Computed values

According to r2SCAN meta-GGA, Cs2Zn3SiP4 [No. 21] has a computed E_gap of 0.75 eV.
According to r2SCAN meta-GGA, K2Zr(PO4)2 [P-3] has a mean atomic volume of 16.1 Å³ per atom.
According to r2SCAN meta-GGA, RbF·H2O [Cmce] has a high-frequency dielectric constant ε∞ (r2SCAN) of 2.08.
At the HSE06 hybrid DFT level, CaPoF6 [No. 225] shows an E_form of -2.92 eV atom⁻¹.